DFT results

Hf3Zn3N (Fd-3m), selenium dopant on a nitrogen site, 1 in every 4 substituted by r²SCAN → length of lattice vector a 12.16 Å, average bond length at the dopant site (6 nearest neighbors) 2.507 Å, volume change per atom 5.680 %
Na2AgAuTe2 (11-20) (P-6m2), thickness t = 7.0 Å by r²SCAN → surface energy 0.34 J/m²
Na2HgSe2 (I4/mmm), neutral mercury vacancy, periodic cell with 25 atoms by GGA-PBEsol → total magnetic moment per cell 1.985 μB, maximum local spin moment 0.327 μB
Na2PtI6 (R-3), sheet, 1 monolayer by rev-vdW-DF2 → ionization energy 6.47 eV
ordered Hf0.75Zr2.25O (R32), sulfur dopant on an oxygen site (next to 3 Hf and 3 Zr), 1 in every 8 substituted by SevenNet-0 (machine-learned potential) → energy of substitution 2.48 eV
Sr3Pt7Au2 (C2/m), neutral platinum on the gold site, periodic cell with 36 atoms by r2SCAN+SOC → mean density of states in a window of roughly ±0.4 eV centred on EF 0.515 states/eV per atom
Cs2Pb2STe2 (C2/m) by GGA-PBEsol → ΔEf -0.69 eV/atom
MgSe2 (010) (C2/m), thickness t = 8.9 Å by DFT-LDA → ionization energy 5.16 eV
Ba2Au5Ag5 (Pmmm), neutral barium vacancy (next to 12 Ag and 6 Au), 24-atom supercell, referenced to the pure elements by HSE (remark: doubtful: it includes the strain energy of another functional's geometry) → E_f 2.72 eV
ZrTa2WC4 (I-4m2), (100) surface, 4.5 Å film by GGA-PBEsol (remark: doubtful) → mean density of states in a window of roughly ±0.2 eV centred on EF 0.327 states/eV per atom
SrCuSn2, (001) film, t ≈ 9 Å, outermost Sn atoms replaced with Al by GGA-PBEsol → vacuum work function 3.67 eV
NbRhNi8Al2 (P4/mmm), platinum dopant on a rhodium site, 1 in every 4 substituted by r²SCAN → length of lattice vector a 3.653 Å, lattice parameter c 10.48 Å, average bond length at the dopant site (12 nearest neighbors) 2.622 Å, volume change per atom 0.368 %
La5PSe4 (100) (I4/mmm), thickness t = 8.5 Å by r²SCAN → ⟨dNN⟩ 2.962 Å, extent of the slab's atomic coordinates along the surface normal 6.688 Å, shortest interatomic distance 2.828 Å
Cs4CrS4 (I-42m) by r²SCAN → net magnetic moment μ 0.22 μB per atom
ScTlGeCl6 (P312) by PET-OMat-S (machine-learned potential) → ΔEf -1.65 eV/atom
KIrS2 (P-3m1), (11-20) surface, 7.3 Å film by r2SCAN+SOC (remark: doubtful: it includes the strain energy of another functional's geometry) → surface energy 0.91 J/m²
Mn5FeNi4 (P4/m), neutral iron on the manganese site (8-fold site), periodic cell with 30 atoms by HSE → total magnetic moment per cell 77.98 μB, maximum local spin moment 3.974 μB
CoPtCu (100) (I4mm), thickness t = 5.3 Å by r²SCAN → vacuum work function 4.78 eV
TlHgInCl6 (P312) by SevenNet-l3i5 (machine-learned potential) → atomic volume 32.0 Å³ per atom
Mg3MoN3 (Cmcm) by HSE → theoretical bandgap energy 0.00 eV
Hf5ScMn2Ru4 (I4/mmm) by r²SCAN → net magnetic moment μ 0.12 μB per atom
ordered MoS0.5Te1.5 (P-6m2), tungsten dopant on a molybdenum site (site 1 of 3), 1 in every 12 substituted by HSE → theoretical occupied-unoccupied gap 0.030 eV
magnesium oxide (MgO) (P63mc), (11-20) slab, thickness t = 4.9 Å by r²SCAN → surface energy 1.53 J/m² [expt.: MgO (Fm-3m): mean surface energy = 1 J/m² (298 K, in vacuum)]
Mg2La3In (P4/mmm) by r2SCAN+SOC → atomic volume 31.4 Å³ per atom
Ga2Se2Te (Cc), neutral tellurium on the gallium site (next to 3 Se and 1 Te), periodic cell with 40 atoms by GGA-PBEsol → avg. 1NN radial relaxation around the defect (+ outward, − inward) 0.286 Å, largest host-atom relaxation distance 0.574 Å
LaCdGa2Al4 (P4/mmm) by r²SCAN → ΔEf -0.24 eV/atom
RuIr3Si2 (Pmc21) by r²SCAN → length of lattice vector a 3.981 Å, b-axis lattice constant 7.560 Å, lattice parameter c 5.312 Å
BaV3O8 (P21/m) by SOGGA11 → maximum local spin moment 0.769 μB
Mg6ZnIn2 (P-62m), neutral indium on the magnesium site (13-fold site), periodic cell with 27 atoms by r2SCAN+D3(BJ) → mean density of states in a window of roughly ±0.4 eV centred on EF 0.363 states/eV per atom
Pd2In3 (P-3m1), rhenium dopant on a palladium site, 1 in every 12 substituted by BEEF-vdW (remark: doubtful: it includes the strain energy of another functional's geometry) → energy of substitution 2.64 eV
Cd2Mg3ZnS6 (Pm) by PET-OMAD-S (machine-learned potential) → atomic volume 22.7 Å³ per atom
RhAl5 (I4/mcm), silver dopant on a rhodium site, 12.5% Ag substitution by HISS → mean density of states in a window of roughly ±0.4 eV centred on EF 0.196 states/eV per atom